{"compound": "ordered Ga0.5Al0.5As0.5Sb0.5", "space_group": "#160", "system": "neutral As on the Ga site (AsGa), +0.8% biaxial epitaxial strain on (0001) (ordered-phase indexing), 28-atom simulation cell", "method": "DFT-LDA", "maximum atom-resolved spin moment [Bohr magnetons]": 0.000}
{"compound": "HfZr2TiO8", "space_group": "I-4", "system": "neutral Zr interstitial, 24-atom cell, from the pure elements", "method": "SevenNet-l3i5 (machine-learned potential)", "formation energy E_f [eV]": 1.8}
{"compound": "ZrSiSe", "space_group": "#129", "system": "(001) slab, 16.7 Å thick film", "method": "MACE-MPA-0 (machine-learned potential)", "specific surface energy [J m⁻²]": 0.2}
{"compound": "CdSn5O6", "space_group": "#25", "system": "sheet, 2L", "method": "r2SCAN meta-GGA", "remark": "doubtful", "ionization potential (IP) [eV]": 3.7}